compound & space group & theory & average distance between each In atom and its closest neighbour [Å] & average distance between each Al atom and its closest neighbour [Å] \\
\hline
AlInGaTe$_2$S$_2$ & Pm & DFT-PBE & 2.654 & 2.580 \\